DFT results

Ba<sub>4</sub>Si<sub>2</sub>Se<sub>7</sub>S (space group Pm); PBEsol; average electronic part of the relative permittivity: 5.894; long-wavelength refractive index n<sub>∞</sub> averaged over polarisation directions: 2.428
Mg<sub>2</sub>GeSiSb<sub>4</sub> (space group I-4); AK13; average electronic part of the relative permittivity: 9.915; long-wavelength refractive index n<sub>∞</sub> averaged over polarisation directions: 3.149
Sc<sub>2</sub>Mg<sub>2</sub>N<sub>2</sub>SO (space group I4/mmm); PBEsol (remark: doubtful: two programs disagree under PBEsol); average electronic part of the relative permittivity: 8.792; long-wavelength refractive index n<sub>∞</sub> averaged over polarisation directions: 2.965
LaKCsFrI<sub>6</sub> (space group F-43m); SG4; average electronic part of the relative permittivity: 3.202; long-wavelength refractive index n<sub>∞</sub> averaged over polarisation directions: 1.789; birefringence (n<sub>e</sub> − n<sub>o</sub>): 0.000